At the r2SCAN+rVV10 level, Ga on Cd's site in Mg3CdTe4 in P-43m (an ordered alloy) (remark: this charge state isn't settled) shows a distance from the Ga atom to its nearest neighbour, Te (charge 0) of 2.82 Å, a displacement of the Ga atom from the lattice site (charge 0) of 0.02 Å, a distance from the Ga atom to its nearest neighbour, Te (charge -1) of 2.88 Å and a displacement of the Ga atom from the lattice site (charge -1) of 2.00 Å.